DFT (PBEsol) gives the (010) tetragonal Cs2AgCl7 surface (space group I4/mmm) (slab thickness = 7.6 Å) an ionization potential of 6.9 eV.
HLE16 predicts that an isolated sheet of monoclinic MgMoF6 (space group C2/m) (1L nanosheet) has an ionization potential of 9.3 eV.
HSE06 hybrid DFT gives the (110) surface of BaWN3 (space group C2/m) (14.9 Å film) an ionization potential of 3.0 eV.
r2SCAN meta-GGA predicts that the (11-20) hexagonal CaCuSb surface (space group P63/mmc) (slab thickness = 8.8 Å) has an ionization potential of 4.0 eV.
DFT (PBEsol) gives the (100) tetragonal Sr2Ca2Bi2S surface (space group I4/mmm) (slab thickness = 10.3 Å) an ionization potential of 3.2 eV.
DFT (PBEsol) gives Lu replacing Sc (LuSc) in a sheet of ScI3 (scandium(III) iodide) (site fraction 1/8) an ionization potential of 6.2 eV.
r2SCAN meta-GGA predicts that the (100) tetragonal CdHgS2 surface (space group P-4m2) (slab thickness = 6.2 Å) has an ionization potential of 5.9 eV.
DFT (PBEsol) predicts that the (100) orthorhombic HgZn2S2Te surface (space group Imm2) (slab thickness = 8.0 Å) has an ionization potential of 5.5 eV.
HISS gives a (001)-cut slab of CaSn2Te3 (≈13-Å-thick layer, film plane {110} in the underlying cubic frame) an ionization potential of 5.1 eV.
r2SCAN meta-GGA gives the (110) orthorhombic SrCaHgP2 surface (space group Cmc21) (slab thickness = 12.3 Å) an ionization potential of 3.2 eV.
HSE06 hybrid DFT gives the (010) monoclinic Ga6P5Sb surface (space group Cm) (slab thickness = 11.7 Å) an ionization potential of 5.2 eV.
DFT (PBEsol) gives the (11-20) rhombohedral MgCd2ZnS4 surface (space group R3m) (slab thickness = 8.0 Å) an ionization potential of 6.1 eV.